Simulation summary

ZnFeO2 in C2/m by r²SCAN+U => energy of formation -1.5 eV/atom
Fe2Ge2Se7 in C2 by DFT-r2SCAN => energy of formation -0.3 eV/atom
EuYbPCl in R3m by DFT-r2SCAN => energy of formation -1.9 eV/atom
FeTa4S8 in P63/mmc by DFT-PBEsol => energy of formation -1.1 eV/atom
Li2BaSe2 in I4/mmm by DFT-r2SCAN => energy of formation -1.8 eV/atom
ScMgGe in P4/nmm by DFT-r2SCAN => energy of formation -0.6 eV/atom
LiLaGdTe3 in Cmcm by DFT-PBE => energy of formation -1.4 eV/atom
AcCuSn in P63/mmc by DFT-r2SCAN => energy of formation -0.6 eV/atom
Ba2AgSb in Fm-3m by HSEsol => energy of formation -0.8 eV/atom
Al2ZrTe6 in Pm by r²SCAN+D4 => energy of formation -0.6 eV/atom
Ag3InCl6 in P-31c by r²SCAN+rVV10 => energy of formation -1.0 eV/atom
CuNi3Sn2S8 in Imm2 by DFT-r2SCAN => energy of formation -0.5 eV/atom
CoMnS2 in Pmc21 by r²SCAN+rVV10 => energy of formation -0.8 eV/atom
SrSi6N8 in Imm2 by DFT-r2SCAN => energy of formation -1.3 eV/atom
(H3O)Cl3 in Cm by rev-vdW-DF2 => energy of formation -0.7 eV/atom
CaPt2O4 in P42/mmc by DFT-PBEsol => energy of formation -1.3 eV/atom
Ba3Sn2O5(OH)4 in C2/m by r²SCAN+rVV10 => energy of formation -2.1 eV/atom
Nb2GeC MAX phase by DFT-r2SCAN => energy of formation -0.6 eV/atom
Cs3Tl2Pb in I4/mmm by DFT-PBE => energy of formation -0.1 eV/atom
K10Pd2S7 in P-1 by r²SCAN+rVV10 => energy of formation -1.1 eV/atom
MgIr5B4 in Cmmm by DFT-r2SCAN => energy of formation -0.2 eV/atom
MnPd2O6 in P2/m by r²SCAN+U => energy of formation -0.9 eV/atom
Fe2P-type HfO2 by DFT-PBE => energy of formation -3.3 eV/atom; vs expt.: HfO2 (phase not stated): formation enthalpy -1118 kJ/mol
Zr5GaGe3 in Cmcm by DFT-r2SCAN => energy of formation -0.8 eV/atom
Pt2Be in Cmcm by DFT-r2SCAN => energy of formation -0.5 eV/atom
KNbMoO6 in P21/m by DFT-r2SCAN => energy of formation -2.4 eV/atom
CrSi2 in I4/mmm by DFT-r2SCAN => energy of formation -0.3 eV/atom; vs expt.: CrSi2 (P6222): formation enthalpy -23 kcal/mol (298 K)
CoRh3 in P63/mmc by DFT-r2SCAN => energy of formation 0.0 eV/atom
Rb2SbCl6 in P4/mmm by r²SCAN+D3 => energy of formation -1.6 eV/atom
Ta4CoNi in I422 by DFT-r2SCAN => energy of formation -0.2 eV/atom
MnCo4Ni in P-6 by DFT-r2SCAN => energy of formation 0.1 eV/atom
CaHf2O5 in Cmcm by DFT-PBE => energy of formation -3.4 eV/atom